We ran HSE06 on r2SCAN+rVV10 geometries on a free-standing (001) slab of polar orthorhombic (Pca21) HfO2 with 6 cation layers ([001] polar axis, 1×2 in-plane cell, 3 F⁻ per 52 Å² cell added to the positive side, each paired with one F replacing O on the negative side) (remark: not checked against measurements; it may have no barrier to the lower form; only metastable; the k-mesh can miss a band edge) and found that its electron affinity of the negative polar surface is 2.78 eV. When an unsupported (112) nanosheet comprising 8 cationic layers of t-Hf0.5Zr0.5O2 (P42/nmc) (Miller indices referred to a 3.6 × 3.6 × 5.2 Å cell, alternating Hf and Zr planes, 1 O replaced by NH per 37 Å² cell on each surface) is calculated with HSE06 on r2SCAN+rVV10 geometries (remark: not checked against measurements; it may have no barrier to the lower form; sensitive to the arrangement of H; only metastable; the k-mesh can miss a band edge), the electron affinity (EA) based on the bulk conduction band edge, averaged over the top and bottom surfaces is 1.27 eV. When a freestanding (001)-oriented brookite (Pbca) TiO2 film 6 cation layers thick (9.2 × 5.4 × 5.1 Å cell setting, each surface with 1 × (2 N in place of 3 O) per 50 Å² cell) is calculated with one-shot HSE06 on r2SCAN+rVV10 orbitals and geometries (remark: not checked against measurements; one-shot gaps come out too wide in this compound; the k-mesh can miss a band edge), the electron affinity (EA) based on the bulk conduction band edge, averaged over the top and bottom surfaces is 3.85 eV.